According to r²SCAN, the (10-14) surface of SrGe4 (R-3m) has a surface energy of 0.42 J/m2.
According to r²SCAN+U, monoclinic Cu$_{3}$Lu$_{5}$O$_{12}$(1 0 $\bar{1}$) surface (Pc) (remark: may be polar) has a surface energy of 1.10 J/m2.
According to r²SCAN, rhombohedral Fe$_{8}$Si(22$\bar{4}$3) surface (R$\bar{3}$) has a surface energy of 2.44 J/m2.
At the r²SCAN level, the (013) surface of CoNiGe (Pnma) shows a surface energy of 1.45 J/m2.